Calculated properties

formula & symmetry & case & theory & remark & result \\
\hline
TiN(111), with a full layer of O in the places of the next N, after adsorbing 19.4 Cl per nm² & - & removal of one surface atom as TiCl4(g), cell area 0.93 nm² & r2SCAN+rVV10 & not checked against measurements; a rebuilt layer, which a real surface needn't reach; an upper bound & energy of removal at the most favourable site found, using surface ligands where any are needed 2.66 eV \\
AlH2(Me-amd) on Al/Ir-terminated IrAl(110) & - & Me-amd: N,N'-dimethylacetamidinate & r2SCAN+rVV10//rev-vdW-DF2 & the same calculation in rev-vdW-DF2 missed its lab check; a bond is so stretched that an adsorbate may be little more than its pieces & adsorption energy ΔE_ads (exothermic negative) -4.53 eV; ΔE_form (ref. Al(s), CH4(g), NH3(g), H2(g)) 0.23 eV \\
180° wall with an (010) wall plane in the polar o-phase (Pca2_1) of HfO2 & - & tetragonal distortion pattern preserved, polar layers offset by half a unit cell, strain perpendicular to the polar axis of -3% along a and 0% along b & r2SCAN+rVV10 & not checked against measurements & domain wall energy per unit area 393.5 mJ/m²; coherent domain-wall motion barrier per step, with O kept in its cation tetrahedron 103.5 mJ/m²; intrinsic coercive field for rigid wall motion at 0 K, with O atoms staying within their cation tetrahedra 5.8 MV/cm; ΔP across the wall (O staying in its cation tetrahedron) 116.4 μC cm⁻²; domain-wall expansion (wall-normal) 6 pm \\
HfZrO4 & P21 & Ge on Hf's site, an ordered alloy & DFT-r2SCAN & - & no. of unpaired electrons for defect charge +2 0.0; no. of unpaired electrons for defect charge +1 1; no. of unpaired electrons for defect charge 0 0.0; no. of unpaired electrons for defect charge -2 0.0 \\
hcp Ru (11-22)[1-100] symmetrical tilt grain boundary containing Ni & - & substitutional at Ru site, 4.23 solute atoms/nm² & LAK + Landauer transport & the same calculation in r2SCAN missed its lab check on pure metals' clean boundaries; may not be converged & ΔγGB (specific resistance change from the clean GB) 0.108 fΩ m²; ASR (area-specific resistance) 0.502 fΩ m²; mean electron reflection probability 45.8 %; area-normalised Landauer conductance, G/A 0.9132 ×10¹⁵ S/m² \\
H at an O vacancy site in amorphous Ga Zn oxide with Ga and Zn in the atomic ratio 1:2 & - & site-averaged, Fermi level at the conduction band minimum (n-type limit), ½O2 and ½H2 references & HISS & a learned potential made the glass; not checked against measurements; some of its traps are shallow in r2SCAN, and may ionise in a larger cell & E^f (q = -1) 4.30 eV \\
the reaction cyclo[CH(O)CHCHCHCH]* → (Cp)* + O* on Ir(211) & - & - & r2SCAN+rVV10//rev-vdW-DF2 & the same calculation in rev-vdW-DF2 missed its lab check & energy barrier for the surface reaction from the adsorbed initial state 1.17 eV \\
amorphous In2O3 & - & O atom (bonded to 3 In; 3.42 Å from the defect) at interstitial H (charge +1; as a hydroxyl; nearest metals In at 2.5 Å, In at 2.6 Å, In at 2.7 Å, In at 2.8 Å and In at 3.0 Å) & LAK on r2SCAN geometries & such values missed their lab check; a learned potential made the glass & oxygen-17 quadrupolar coupling C_Q 5.14 MHz \\
adlayer of N(CH3)2 on Si-terminated IrSi(011) (axes b < a < c) & - & A = 1.57 nm² & rev-vdW-DF2 & - & work function of the adsorbate-covered surface at 0.6 per nm² 4.63 eV; average net Bader charge on each adsorbate at 0.6 nm^-2 -0.67 e; work function of the adsorbate-covered surface at 1.3 per nm² 4.44 eV; average net Bader charge on each adsorbate at 1.3 nm^-2 -0.69 e; work function of the adsorbate-covered surface at 1.9 per nm² 4.26 eV; average net Bader charge on each adsorbate at 1.9 nm^-2 -0.70 e \\
α-titanium & - & iridium at a substitutional site (Ir_Ti) & DFT-r2SCAN & the same calculation in PBEsol missed its lab check & minimum principal component of the elastic dipole tensor (positive = expansive) -7.0 eV; middle principal value of the elastic dipole tensor Pij (positive = expands the crystal) -4.4 eV; largest principal value of the elastic dipole tensor (positive for lattice expansion) 1.0 eV \\
the reaction CHCHC* → CHC* + CH* on Si-terminated PtSi(011) (axes b < a < c) & - & - & rev-vdW-DF2 & this method missed its lab check & energy barrier for the surface reaction from the adsorbed initial state 2.08 eV \\
w-aluminum nitride & - & complex formed by a magnesium-for-aluminum substitution and the aluminum vacancy (Mg_Al–V_Al), energetically preferred configuration in each charge state & DFT-HSE06 & the pair may not be bound; not checked against measurements & min eig(Pij), elastic dipole tensor, q = -2, EF − E_VBM = 0 (positive for expansion) -3.0 eV; intermediate principal component of the defect elastic dipole in charge state -2, Fermi energy at the valence-band maximum, positive for a defect that expands the host 20.8 eV; most positive principal value of the elastic dipole tensor for charge state -2, Fermi level pinned at the VBM (positive for an expansive defect) 24.2 eV \\
amorphous In-Ga-Zn oxide (In:Ga:Zn = 1:3:6) & - & O atom (neighbours Ga at 1.89 Å (which has 4 O), Zn at 1.96 Å (4 O), Zn at 2.00 Å (4 O), Zn at 2.14 Å (4 O); 2.67 Å from the defect) at an O vacancy (charge +1; the missing O was bonded to 4 Zn; nearest metals Zn at 1.9 Å, Zn at 2.0 Å, Zn at 2.3 Å, Zn at 2.5 Å and Zn at 2.6 Å) & HSE06 on r2SCAN geometries & a learned potential made the glass; it may ionize in a larger cell; this form is never the stable one in HSE06 & s-orbital spin population in the atom's PAW sphere 0.007 electrons; atomic p spin population (PAW sphere) 0.026 electrons \\
a-Al2O3/a-InGaZnO4 stack & - & O vacancy with added N (charge +1; 0.1 Å into the amorphous InGaZnO4 from the interface; nearest its centre are N at 0.0 Å, O at 1.5 Å and Al at 1.9 Å) in a stack & PBEsol on HSE06 geometries & atoms' shifts narrowly missed their lab check; one small model of the interface; includes a wider rearrangement of the stack & defect-induced chemical shift of the oxygen 1s binding energy (initial state, one atom, lower-valued of 2 environments at 2.7 Å from the defect centre) 0.10 eV; defect-induced O 1s core-level binding energy shift (initial-state approximation, mean of 2 atoms at 2.7 Å from the defect centre, higher-valued of 2 groups there) 0.48 eV; defect-induced O 1s core-level binding-energy shift without final-state effects, for an individual atom 2.9 Å from the defect centre 0.09 eV; defect-induced O 1s core-level binding-energy shift without final-state effects, for an individual atom 3.1 Å from the defect centre 0.12 eV; defect-induced O 1s core-level binding energy shift (initial-state approximation, mean of 2 atoms at 3.2 Å from the defect centre) 0.19 eV; defect-induced O 1s core-level binding-energy shift without final-state effects, for an individual atom 3.3 Å from the defect centre 0.42 eV \\
In-substituted wurtzite AlN (8.33% cation-site substitution) & - & (0001) film, in-plane biaxial strain +3%, a single quasi-random Al44In4N48 configuration & DFT-PBEsol & not checked against measurements & κ⊥ (static, perpendicular to c, fixed strain) 9.23; ε∥(0) for E ∥ c at fixed strain 10.90 \\
clean W(110) & - & Cl atom (bonded to 3 W of the surface; one of 3 alike) of reacted Si(nPr)Cl3 (split into C3H7Si (on W) and 3 × Cl (on W)), coverage 0.88 × 10¹⁴ cm⁻² & r2SCAN on r2SCAN+rVV10 geometries & other products may be lower & net Bader charge of the chlorine atom in the ground state -0.63 e; Bader atomic charge q(Cl) in the core-hole final state, hole charge counted -0.13 e; number of electrons gained by the adsorbate on core-hole formation from Bader analysis, which overestimates the charge transfer 0.58; range of initial-state Cl 2p3/2 core-level shifts among like atoms (max − min) 0.10 eV \\
C2H2 adsorbed on Si(100)-(2×1) with one OH and one H per dimer, all OH on the same side of the row & - & molecular adsorption, coverage 0.85 nm⁻² & r2SCAN+rVV10 & at best metastable, as a reacted form is lower in r2SCAN+rVV10; some Bader basins are ill defined & net atoms-in-molecules (Bader) charge on the adsorbate 0.02 e \\
CH adlayer on Si-terminated TiSi2 (C54) (111) & - & A = 1.36 nm² & rev-vdW-DF2 & the surface itself rearranges & work function of the adsorbate-covered surface at 11.7 per nm² 4.04 eV; average net Bader charge on each adsorbate at 11.7 nm^-2 -1.76 e \\
gas-phase dissociative ionization e⁻ + Ni(dmap) → Ni + dmap⁺ (rearranged) + 2 e⁻ & - & dmap: 1-dimethylamino-2-propoxo & ωB97M-V//ωB97X-D3(BJ) & not checked against measurements; the double hybrid and the other functionals disagree & reaction threshold energy from thermochemistry at 0 K 8.52 eV \\
hydroxylated (0001) surface of α-Al2O3 with a bridging OH density of 15.3 nm⁻² & - & reaction O-AlMe2* + O3 → O-AlMe(CH2-OOOH)* (oxidant's insertion; following O-H* + AlMe3 → O-AlMe2* + CH4; the grafted Al is bonded to one O and one OH of the surface), surface supercell of 1.37 nm² & transition-state theory on r2SCAN+rVV10 & not checked against measurements; a higher saddle may lie on the way; an electron probably moves on adsorption; its electronic state is in doubt; one determinant describes ozone poorly; the surface has already gained unpaired spins & log10 k (s⁻¹) for barrier crossing from the adsorbed state, 100 °C 1.3; log10 k (s⁻¹) for barrier crossing from the adsorbed state, 200 °C 3.7; log10 k (s⁻¹) for barrier crossing from the adsorbed state, 300 °C 5.2; log10 k (s⁻¹) for barrier crossing from the adsorbed state, 400 °C 6.3 \\
Y2Si2O7 in the amorphous state & - & reaction Si-O + H2O → Si-OH + H-O of one molecule with one Si-O bond, single site picked for low TS energy, d(Si–O) = 1.62 Å, attacked Si coordination 4 O, leaving O coordination 1 Si + 2 Y, angles to the bond at that O = 94°, 126° & PBE0-D3(BJ) on r2SCAN+rVV10 geometries & barely checked against measurements; a learned potential made the glass; other bonds change too; probably about 0.2 eV too low, to judge by coupled cluster on molecules; the search is unsure in glasses with a metal; the attacked bond doesn't fully break & E(TS) − E(free molecule) − E(empty glass) 0.25 eV \\
AsI⁻ + I dissociation channel of electron attachment to an isolated AsI2 molecule & - & - & ωB97M-V//ωB97X-D3(BJ) & not checked against measurements & reaction threshold energy from thermochemistry at 0 K 0.35 eV \\
zinc-blende Si0.5Ge0.5 & - & tantalum-for-silicon substitution (Ta_Si), ordered alloy, lowest-energy configuration for each charge state & DD-r2SCAN & not checked against measurements & elastic dipole P at charge -1, Fermi level at the valence band maximum, with Pij = P δij (positive for expansion of the host) 6.1 eV \\
Ta4N5 in the amorphous state & - & equal spin-up and spin-down densities imposed & DFT-r2SCAN & a learned potential made the glass & Bader charge of nitrogen, averaged over all N atoms -1.66 e; Bader charge of tantalum, averaged over all Ta atoms 2.08 e \\